Computed values

At the PBEsol + non-self-consistent spin-orbit coupling on rescaled r2SCAN geometries level, a freestanding 2.35 nm thick membrane with (112) surface orientation, made of Al₃Hf intermetallic (#139) (D0₂₂ (tI8) phase, 10-atomic-layer film, temperature 300 K, current flowing along [11-1]) (remark: not checked against measurements) shows a ballistic electrical conductance per unit transverse length of 9.91 G₀/nm, a ballistic conductance per unit area of 0.327 ×10¹⁵ S/m², a ballistic conductance per area normalized to the bulk value of 0.682 and a relative conductivity σ/σ_bulk (constant-τ approximation, same τ for both) of 0.406.
According to PBEsol on rescaled r2SCAN geometries, a freestanding 1.95 nm thick membrane with (100) surface orientation, made of titanium silicide (TiSi) (#62) (24-atomic-layer slab, both surfaces Ti-terminated, unrelaxed spacing of 0.86 Å to the subsurface Si layer, T = 300 K, transport along [001]) (remark: not checked against measurements; very sensitive to the Fermi level) has a conductance per unit width in the ballistic limit (Fermi energy shifted by -0.2 eV) of 7.99 G₀/nm, a conductance per unit width in the ballistic limit (Fermi energy shifted by -0.1 eV) of 5.96 G₀/nm, a conductance per unit width in the ballistic limit (Fermi energy shifted by +0.1 eV) of 7.72 G₀/nm and a conductance per unit width in the ballistic limit (Fermi energy shifted by +0.2 eV) of 7.55 G₀/nm.
At the RPBE on rescaled r2SCAN geometries level, a free-standing 1.77 nm thick (111) film of RuSi (Pm-3m) (21 atomic layers, both faces Si-terminated, 300 K, current along [1-21]) (remark: not checked against measurements) shows a conductance per unit width in the ballistic limit (Fermi energy shifted by -0.2 eV) of 10.9 G₀/nm and a conductance per unit width in the ballistic limit (Fermi energy shifted by +0.1 eV) of 8.70 G₀/nm.
At the DFT (r2SCAN) level, a freestanding 2.23 nm thick membrane with (100) surface orientation, made of tantalum carbide (TaC) (#225) (10-layer slab at 300 K, current in the [001] direction) (remark: not checked against measurements) shows a conductance per unit width in the ballistic limit (Fermi energy shifted by -0.2 eV) of 24.0 G₀/nm, a conductance per unit width in the ballistic limit (Fermi energy shifted by -0.1 eV) of 24.9 G₀/nm, a conductance per unit width in the ballistic limit (Fermi energy shifted by +0.1 eV) of 26.8 G₀/nm and a conductance per unit width in the ballistic limit (Fermi energy shifted by +0.2 eV) of 30.7 G₀/nm.
According to PBEsol + non-self-consistent spin-orbit coupling on rescaled r2SCAN geometries, a freestanding 1.49 nm thick membrane with (110) surface orientation, made of AuAl₂ intermetallic (#225) (7-layer slab at 300 K, current in the [001] direction) (remark: not checked against measurements) has a conductance per unit width in the ballistic limit (Fermi energy shifted by -0.2 eV) of 11.0 G₀/nm, a conductance per unit width in the ballistic limit (Fermi energy shifted by -0.1 eV) of 10.8 G₀/nm, a conductance per unit width in the ballistic limit (Fermi energy shifted by +0.1 eV) of 9.17 G₀/nm and a conductance per unit width in the ballistic limit (Fermi energy shifted by +0.2 eV) of 8.24 G₀/nm.
At the PBEsol + non-self-consistent spin-orbit coupling on rescaled r2SCAN geometries level, a freestanding 5.38 nm thick membrane with (001) surface orientation, made of Al₃Zr intermetallic (#139) (37-atomic-layer D023 slab, both terminations Al, each cut 2.14 Å above the adjacent Al/Zr layer below it, 300 K, in-plane current along [010]) (remark: not checked against measurements) shows a conductance per unit width in the ballistic limit (Fermi energy shifted by -0.2 eV) of 28.2 G₀/nm, a conductance per unit width in the ballistic limit (Fermi energy shifted by -0.1 eV) of 29.7 G₀/nm, a conductance per unit width in the ballistic limit (Fermi energy shifted by +0.1 eV) of 31.6 G₀/nm and a conductance per unit width in the ballistic limit (Fermi energy shifted by +0.2 eV) of 32.1 G₀/nm.
According to PBEsol + non-self-consistent spin-orbit coupling on rescaled r2SCAN geometries, a freestanding 1.17 nm thick membrane with (01-11) surface orientation, made of tantalum nitride (Ta₂N) (#164) (15-atomic-layer slab, both surfaces Ta-terminated, unrelaxed spacing of 0.18 Å to the subsurface N layer, T = 300 K, transport along [2-1-10]) (remark: not checked against measurements) has a conductance per unit width in the ballistic limit (Fermi energy shifted by -0.2 eV) of 7.09 G₀/nm, a conductance per unit width in the ballistic limit (Fermi energy shifted by -0.1 eV) of 7.12 G₀/nm, a conductance per unit width in the ballistic limit (Fermi energy shifted by +0.1 eV) of 8.52 G₀/nm and a conductance per unit width in the ballistic limit (Fermi energy shifted by +0.2 eV) of 9.44 G₀/nm.
According to RPBE on rescaled r2SCAN geometries, a freestanding 1.1 nm thick membrane with (001) surface orientation, made of zirconium silicide (ZrSi₂) (#63) (6-layer slab at 300 K, current in the [100] direction) (remark: not checked against measurements) has a ballistic electrical conductance per unit transverse length of 4.83 G₀/nm, a ballistic conductance per unit area of 0.338 ×10¹⁵ S/m², a ballistic conductance per area normalized to the bulk value of 0.991 and a relative conductivity σ/σ_bulk (constant-τ approximation, same τ for both) of 0.831.
At the RPBE on rescaled r2SCAN geometries level, a freestanding 0.7 nm thick membrane with (100) surface orientation, made of ruthenium silicide (Ru₂Si) (#62) (16-atomic-layer slab, both surfaces Ru-terminated, unrelaxed spacing of 0.18 Å to the subsurface Si layer, T = 300 K, transport along [010]) (remark: not checked against measurements; functionals differ widely on its moments) shows a conductance per unit width in the ballistic limit (Fermi energy shifted by -0.2 eV) of 7.32 G₀/nm, a conductance per unit width in the ballistic limit (Fermi energy shifted by -0.1 eV) of 6.66 G₀/nm, a conductance per unit width in the ballistic limit (Fermi energy shifted by +0.1 eV) of 7.30 G₀/nm and a conductance per unit width in the ballistic limit (Fermi energy shifted by +0.2 eV) of 5.38 G₀/nm.
According to DFT (r2SCAN), a freestanding 5.12 nm thick membrane with (111) surface orientation, made of Ir (#225) (23-layer slab at 300 K, current in the [10-1] direction) (remark: not checked against measurements) has a ballistic electrical conductance per unit transverse length of 115 G₀/nm, a ballistic conductance per unit area of 1.74 ×10¹⁵ S/m², a ballistic conductance per area normalized to the bulk value of 0.869 and a relative conductivity σ/σ_bulk (constant-τ approximation, same τ for both) of 0.756.
According to PBEsol + non-self-consistent spin-orbit coupling on rescaled r2SCAN geometries, a freestanding 0.66 nm thick membrane with (100) surface orientation, made of tantalum nitride (TaN) (#225) (3-layer slab at 300 K, current in the [001] direction) (remark: not checked against measurements) has a conductance per unit width in the ballistic limit (Fermi energy shifted by -0.2 eV) of 11.6 G₀/nm, a conductance per unit width in the ballistic limit (Fermi energy shifted by -0.1 eV) of 12.4 G₀/nm, a conductance per unit width in the ballistic limit (Fermi energy shifted by +0.1 eV) of 12.9 G₀/nm and a conductance per unit width in the ballistic limit (Fermi energy shifted by +0.2 eV) of 12.4 G₀/nm.
According to RPBE on rescaled r2SCAN geometries, a freestanding 0.72 nm thick membrane with (110) surface orientation, made of ScAl intermetallic (#221) (3-layer slab at 300 K, current in the [1-10] direction) (remark: not checked against measurements) has a conductance per unit width in the ballistic limit (Fermi energy shifted by -0.2 eV) of 5.59 G₀/nm, a conductance per unit width in the ballistic limit (Fermi energy shifted by -0.1 eV) of 5.83 G₀/nm, a conductance per unit width in the ballistic limit (Fermi energy shifted by +0.1 eV) of 5.12 G₀/nm and a conductance per unit width in the ballistic limit (Fermi energy shifted by +0.2 eV) of 5.16 G₀/nm.
At the DFT (r2SCAN) level, a freestanding 0.5 nm thick membrane with (100) surface orientation, made of Al₂Sc intermetallic (#227) (5 layers, Al on both surfaces, 300 K, current ∥ less conductive in-plane <110>) (remark: not checked against measurements) shows a ballistic electrical conductance per unit transverse length of 2.72 G₀/nm, a ballistic conductance per unit area of 0.418 ×10¹⁵ S/m², a ballistic conductance per area normalized to the bulk value of 0.769 and a relative conductivity σ/σ_bulk (constant-τ approximation, same τ for both) of 0.891.
According to PBEsol on rescaled r2SCAN geometries, a freestanding 0.42 nm thick membrane with (110) surface orientation, made of PtAl₂ intermetallic (#225) (2-layer slab at 300 K, current in the [001] direction) (remark: not checked against measurements) has a conductance per unit width in the ballistic limit (Fermi energy shifted by -0.2 eV) of 4.89 G₀/nm, a conductance per unit width in the ballistic limit (Fermi energy shifted by -0.1 eV) of 5.04 G₀/nm, a conductance per unit width in the ballistic limit (Fermi energy shifted by +0.1 eV) of 5.96 G₀/nm and a conductance per unit width in the ballistic limit (Fermi energy shifted by +0.2 eV) of 4.87 G₀/nm.
According to PBEsol + non-self-consistent spin-orbit coupling on rescaled r2SCAN geometries, a free-standing 0.69 nm thick (100) film of NbAs (I41md) (4 atomic layers, with 2.4 Cl atoms/nm² adsorbed in an ordered layer on the top face, 300 K, current along [010]) (remark: not checked against measurements; a slightly lower magnetic state may exist) has a conductance per unit width in the ballistic limit (Fermi energy shifted by -0.2 eV) of 3.27 G₀/nm, a conductance per unit width in the ballistic limit (Fermi energy shifted by -0.1 eV) of 3.04 G₀/nm, a conductance per unit width in the ballistic limit (Fermi energy shifted by +0.1 eV) of 3.43 G₀/nm and a conductance per unit width in the ballistic limit (Fermi energy shifted by +0.2 eV) of 2.69 G₀/nm.
At the PBEsol + non-self-consistent spin-orbit coupling on rescaled r2SCAN geometries level, a free-standing 3.16 nm thick (010) film of HfSi2 (Cmcm) (21 atomic layers, both faces Si-terminated and cut 2.10 Å above the next Hf layer, 300 K, current along [100]) (remark: not checked against measurements) shows a conductance per unit width in the ballistic limit (Fermi energy shifted by -0.2 eV) of 15.1 G₀/nm, a conductance per unit width in the ballistic limit (Fermi energy shifted by -0.1 eV) of 14.5 G₀/nm, a conductance per unit width in the ballistic limit (Fermi energy shifted by +0.1 eV) of 14.0 G₀/nm and a conductance per unit width in the ballistic limit (Fermi energy shifted by +0.2 eV) of 16.1 G₀/nm.
At the RPBE on rescaled r2SCAN geometries level, a freestanding 1.09 nm thick membrane with (112) surface orientation, made of niobium phosphide (NbP) (#109) (10 atomic layers thick, different top and bottom surfaces, ordered adsorption of H (3.4 atoms/nm²) on the Nb-terminated top only, conduction along [1-10] at 300 K) (remark: not checked against measurements; functionals differ widely on its moments) shows a conductance per unit width in the ballistic limit (Fermi energy shifted by -0.2 eV) of 1.69 G₀/nm, a conductance per unit width in the ballistic limit (Fermi energy shifted by -0.1 eV) of 2.11 G₀/nm, a conductance per unit width in the ballistic limit (Fermi energy shifted by +0.1 eV) of 3.43 G₀/nm and a conductance per unit width in the ballistic limit (Fermi energy shifted by +0.2 eV) of 3.69 G₀/nm.
According to DFT (r2SCAN), a freestanding 0.64 nm thick membrane with (111) surface orientation, made of Nb₃Al intermetallic (#223) (9 atomic planes, both outermost planes Al, [1-21] transport at 300 K) (remark: not checked against measurements) has a ballistic electrical conductance per unit transverse length of 3.39 G₀/nm, a ballistic conductance per unit area of 0.412 ×10¹⁵ S/m², a ballistic conductance per area normalized to the bulk value of 0.407 and a relative conductivity σ/σ_bulk (constant-τ approximation, same τ for both) of 0.340.
According to DFT (r2SCAN), a freestanding 0.71 nm thick membrane with (0001) surface orientation, made of tungsten carbide (WC) (#187) (5 atomic layers thick, W-terminated top and bottom, top side covered with 6.8 ordered O adatoms per nm², current in the [1-100] direction at 300 K) (remark: not checked against measurements) has a ballistic electrical conductance per unit transverse length of 4.00 G₀/nm, a ballistic conductance per unit area of 0.436 ×10¹⁵ S/m², a ballistic conductance per area normalized to the bulk value of 1.65, a relative conductivity σ/σ_bulk (constant-τ approximation, same τ for both) of 1.58 and a ballistic conductance relative to the clean film along the same crystal direction of 0.851.
According to DFT (r2SCAN), a freestanding 1.77 nm thick membrane with (111) surface orientation, made of cobalt silicide (CoSi) (#198) ([1-21] transport at 300 K, 28 atomic planes, top and bottom surfaces differ, upper one terminated by Co and cut 0.71 Å above the nearest underlying Si plane) (remark: not checked against measurements; magnetic here, unlike the bulk, perhaps spuriously; functionals differ widely on its moments) has a ballistic electrical conductance per unit transverse length of 1.60 G₀/nm, a ballistic conductance per unit area of 0.0699 ×10¹⁵ S/m², a ballistic conductance per area normalized to the bulk value of 1.05, a relative conductivity σ/σ_bulk (constant-τ approximation, same τ for both) of 0.825 and a G↑/(G↑ + G↓) in the ballistic limit (↑ = majority spin) of 91 %.
According to RPBE on rescaled PBEsol geometries, a freestanding 1.13 nm thick membrane with (111) surface orientation, made of Pt (#225) (slab of 5 atomic layers, ordered N adlayer (7.5 atoms/nm²) on the top surface, 300 K, transport along [10-1]) (remark: not checked against measurements) has a ballistic electrical conductance per unit transverse length of 17.8 G₀/nm, a ballistic conductance per unit area of 1.20 ×10¹⁵ S/m², a ballistic conductance per area normalized to the bulk value of 0.595, a relative conductivity σ/σ_bulk (constant-τ approximation, same τ for both) of 0.384 and a ballistic conductance relative to the clean film along the same crystal direction of 0.653.
At the DFT (r2SCAN) level, a freestanding 1.03 nm thick membrane with (100) surface orientation, made of osmium silicide (OsSi) (#221) (7 atomic planes, both outermost planes Si, [010] transport at 300 K) (remark: not checked against measurements; magnetic here, unlike the bulk, perhaps spuriously; functionals differ widely on its moments) shows a ballistic electrical conductance per unit transverse length of 7.56 G₀/nm, a ballistic conductance per unit area of 0.569 ×10¹⁵ S/m², a ballistic conductance per area normalized to the bulk value of 1.31, a relative conductivity σ/σ_bulk (constant-τ approximation, same τ for both) of 0.602 and a G↑/(G↑ + G↓) in the ballistic limit (↑ = majority spin) of 45 %.
According to PBEsol + non-self-consistent spin-orbit coupling on rescaled r2SCAN geometries, a freestanding 1.48 nm thick membrane with (110) surface orientation, made of OsAl intermetallic (#221) (7-layer slab at 300 K, current in the [1-10] direction) (remark: not checked against measurements) has a conductance per unit width in the ballistic limit (Fermi energy shifted by -0.2 eV) of 16.5 G₀/nm, a conductance per unit width in the ballistic limit (Fermi energy shifted by -0.1 eV) of 16.3 G₀/nm, a conductance per unit width in the ballistic limit (Fermi energy shifted by +0.1 eV) of 14.6 G₀/nm and a conductance per unit width in the ballistic limit (Fermi energy shifted by +0.2 eV) of 13.9 G₀/nm.
At the RPBE on rescaled r2SCAN geometries level, a freestanding 0.71 nm thick membrane with (001) surface orientation, made of Os₂Al₃ intermetallic (#139) (5-atomic-layer slab, both surfaces Al-terminated, unrelaxed spacing of 1.26 Å to the subsurface Os layer, T = 300 K, transport along [110]) (remark: not checked against measurements) shows a ballistic electrical conductance per unit transverse length of 4.25 G₀/nm, a ballistic conductance per unit area of 0.459 ×10¹⁵ S/m², a ballistic conductance per area normalized to the bulk value of 0.824 and a relative conductivity σ/σ_bulk (constant-τ approximation, same τ for both) of 0.997.
According to RPBE on rescaled r2SCAN geometries, a freestanding 1.18 nm thick membrane with (001) surface orientation, made of tungsten nitride (W₂N) (#141) (thickness 18 atomic layers, W-terminated on both sides and cleaved 0.14 Å above the next N plane, T = 300 K, transport along the more conducting of the in-plane <100> axes) (remark: not checked against measurements) has a conductance per unit width in the ballistic limit (Fermi energy shifted by -0.2 eV) of 11.0 G₀/nm, a conductance per unit width in the ballistic limit (Fermi energy shifted by -0.1 eV) of 12.6 G₀/nm, a conductance per unit width in the ballistic limit (Fermi energy shifted by +0.1 eV) of 12.1 G₀/nm and a conductance per unit width in the ballistic limit (Fermi energy shifted by +0.2 eV) of 11.7 G₀/nm.
According to PBEsol on rescaled r2SCAN geometries, a free-standing 2.86 nm thick (001) film of Ru2Al3 (I4/mmm) (20 atomic layers, both faces Al-terminated and cut 1.26 Å above the next Ru layer, 300 K, current along [010]) (remark: not checked against measurements) has a conductance per unit width in the ballistic limit (Fermi energy shifted by -0.2 eV) of 21.5 G₀/nm, a conductance per unit width in the ballistic limit (Fermi energy shifted by -0.1 eV) of 19.5 G₀/nm, a conductance per unit width in the ballistic limit (Fermi energy shifted by +0.1 eV) of 17.0 G₀/nm and a conductance per unit width in the ballistic limit (Fermi energy shifted by +0.2 eV) of 16.0 G₀/nm.
According to DFT (r2SCAN), a freestanding 4.88 nm thick membrane with (100) surface orientation, made of PtAl intermetallic (#198) (thickness: 40 atomic layers, termination on both faces: Al/Pt cut 0.92 Å above the next Al/Pt layer, temperature: 300 K, current direction: more conductive in-plane <100>) (remark: not checked against measurements) has a ballistic electrical conductance per unit transverse length of 10.2 G₀/nm, a ballistic conductance per unit area of 0.163 ×10¹⁵ S/m², a ballistic conductance per area normalized to the bulk value of 0.804 and a relative conductivity σ/σ_bulk (constant-τ approximation, same τ for both) of 0.727.
At the PBEsol on rescaled r2SCAN geometries level, a freestanding 0.21 nm thick membrane with (11-20) surface orientation, made of Pd₂Al₃ intermetallic (#164) (1-atomic-layer slab, [0001] transport direction, 300 K) (remark: not checked against measurements) shows a conductance per unit width in the ballistic limit (Fermi energy shifted by -0.2 eV) of 3.26 G₀/nm, a conductance per unit width in the ballistic limit (Fermi energy shifted by -0.1 eV) of 3.48 G₀/nm, a conductance per unit width in the ballistic limit (Fermi energy shifted by +0.1 eV) of 3.82 G₀/nm and a conductance per unit width in the ballistic limit (Fermi energy shifted by +0.2 eV) of 3.67 G₀/nm.
According to RPBE on rescaled r2SCAN geometries, a freestanding 3.02 nm thick membrane with (0001) surface orientation, made of molybdenum phosphide (MoP) (#187) (19 atomic layers thick, Mo-terminated top and bottom, top side covered with 5.5 ordered O adatoms per nm², current in the [11-20] direction at 300 K) (remark: not checked against measurements) has a conductance per unit width in the ballistic limit (Fermi energy shifted by -0.2 eV) of 20.3 G₀/nm, a conductance per unit width in the ballistic limit (Fermi energy shifted by -0.1 eV) of 21.3 G₀/nm, a conductance per unit width in the ballistic limit (Fermi energy shifted by +0.1 eV) of 20.1 G₀/nm and a conductance per unit width in the ballistic limit (Fermi energy shifted by +0.2 eV) of 19.6 G₀/nm.
According to PBEsol on rescaled r2SCAN geometries, a free-standing 1.19 nm thick (101) film of MoSi2 (I4/mmm) (12 atomic layers, both faces Si-terminated and cut 0.99 Å above the next Mo layer, with 7.4 Cl atoms/nm² adsorbed in an ordered layer on the top face, 300 K, current along [1-1-1]) (remark: not checked against measurements; the adsorbed atoms are so close that they probably repel and overlap) has a ballistic electrical conductance per unit transverse length of 3.50 G₀/nm, a ballistic conductance per unit area of 0.230 ×10¹⁵ S/m², a ballistic conductance per area normalized to the bulk value of 1.48, a relative conductivity σ/σ_bulk (constant-τ approximation, same τ for both) of 0.799 and a ballistic conductance relative to the clean film along the same crystal direction of 0.554.
At the RPBE on rescaled r2SCAN geometries level, a freestanding 1.1 nm thick membrane with (100) surface orientation, made of CuAl₂ intermetallic (#140) (11 atomic planes, both surfaces truncated at the Al plane 1.09 Å above the next Al plane, ordered array of 3.5 H adatoms per nm² on the upper surface, current in the [010] direction at 300 K) (remark: not checked against measurements; partly reconstructed from the ideal cut) shows a conductance per unit width in the ballistic limit (Fermi energy shifted by -0.2 eV) of 10.1 G₀/nm, a conductance per unit width in the ballistic limit (Fermi energy shifted by -0.1 eV) of 10.1 G₀/nm, a conductance per unit width in the ballistic limit (Fermi energy shifted by +0.1 eV) of 9.30 G₀/nm and a conductance per unit width in the ballistic limit (Fermi energy shifted by +0.2 eV) of 9.09 G₀/nm.
According to PBEsol + non-self-consistent spin-orbit coupling on rescaled r2SCAN geometries, a freestanding 2.99 nm thick membrane with (111) surface orientation, made of hafnium nitride (HfN) (#225) (23 atomic planes, both outermost planes Hf, [1-21] transport at 300 K) (remark: not checked against measurements; a slightly lower magnetic state may exist) has a ballistic electrical conductance per unit transverse length of 26.6 G₀/nm, a ballistic conductance per unit area of 0.692 ×10¹⁵ S/m², a ballistic conductance per area normalized to the bulk value of 0.600 and a relative conductivity σ/σ_bulk (constant-τ approximation, same τ for both) of 0.323.